First-principles data

1. SrMgSbI in P3m1, no. 156: HSE06 computed least direct gap 2.52 eV
2. Zr2N2Te in Immm: HSE06 computed least direct gap 1.27 eV, computed band gap with spin-orbit coupling 1.08 eV
3. CaCdTe2O8 in P2/c: HSE06 computed least direct gap 3.48 eV
4. K4SnSe4 in P-421c, no. 114: HSE06 computed least direct gap 2.85 eV, computed band gap with spin-orbit coupling 2.78 eV